First-principles data

Within r²SCAN+rVV10 and r²SCAN, Cu2Al2Te3Se (C2, no. 5) is found to have a polaronic hole mass of 0.46 m₀.
Vanadium on the Y site in Cs3Y(PO4)2 (P21, no. 4) (site 2a at 0.16 0.15 0.66, in the growth that favours it most) was studied in r²SCAN with HSE06 band edges, where its midgap formation energy equals 0.00 eV.
Within r2SCAN, interstitial Au in amorphous HfSiO4 (mean over sites, Fermi level at the valence band's top, against fcc Au) (remark: the same calculation in HSE06 failed its lab check; a learned potential made the glass) is found to have a defect formation energy (q = +2) of -0.39 eV, a defect formation energy (q = +1) of -0.17 eV, a defect formation energy (q = 0) of 2.56 eV and a defect formation energy (q = -1) of 4.64 eV.
Within PBEsol, GdH2 (Fm-3m) is found to have a 300 K current-weighted mean free path of conduction electrons of 8.6 nm and a magnitude of the current spin polarization of 0.0 %.
Vanadium on the Zn site in RbZn2(HPO4)(PO4) (P-1, no. 2) (site 2i at 0.31 0.39 0.89) was studied in r²SCAN with HSE06 band edges, where its (+3/+2) thermodynamic transition level above the valence band edge equals 0.13 eV.
Within r2SCAN, Ca2Fe2O7 (Fd-3m, no. 227) is found to have a magnetic ordering (Curie) temperature of 54 K, a mean-field ordering temperature of 129 K, a Weiss temperature of 129 K and a bandwidth of spin-wave excitations of 42 meV.
the InAs1−xPx (x = 0.25)/In0.625Ga0.375As0.6875Sb0.3125 interface, strained to InAs0.75P0.25 (001) was studied in HSE06 with spin–orbit coupling, where its conduction band step from the first layer to the second layer equals 0.099 eV and its computed bandgap of the second layer equals 0.245 eV.
The 197Au Mössbauer spectrum of La3Pt8Au (R3m, no. 160) was studied in r2SCAN, where its gold quadrupole splitting Δ equals -0.40 mm/s, its Vzz at the Au nucleus equals -3.80 ×10²¹ V/m² and its asymmetry parameter η of the Au EFG tensor equals 0.00.